Calculated properties

1. CdHPO3 [R-3]: r2SCAN average Bader charge of Cd 1.44 e, average Bader charge of H -0.59 e, average Bader charge of P 3.67 e, average Bader charge of O -1.50 e
2. TiNb2AuN [P4/mmm]: r2SCAN zz component of the Ti electric-field-gradient tensor in its principal axis system -5.97 ×10²¹ V/m², quadrupole asymmetry parameter for titanium 0.00, Ti quadrupolar coupling constant CQ (absolute value) 35.7 MHz, position of the highest-frequency peak in the titanium NQR spectrum 7.64 MHz, zz component of the Nb electric-field-gradient tensor in its principal axis system -13.2 ×10²¹ V/m², quadrupole asymmetry parameter for niobium 0.58